gaseous MoF5(NHtBu)⁺, doublet, cation of: (tert-butylamido)pentafluoromolybdenum | ωB97X-D3(BJ) (remark: the ion is at best metastable) | θ<sub>max</sub>(F–Mo–N): 177 degrees
gaseous MoF5(NH2), name: amidopentafluoromolybdenum | ωB97X-D3(BJ) | θ<sub>max</sub>(F–Mo–N): 165 degrees